Computed values

Br4F2Rb2Ta (space group #12), Se dopant on a Br site (Se_Br) (site 2 of 2), 1 in 16 by DFT (r2SCAN) => lattice constant a 9.582 Å, lattice constant b 10.51 Å, lattice constant c 7.037 Å, mean distance from the doped site to its nearest neighbour 2.348 Å, change in volume per atom 0.205 %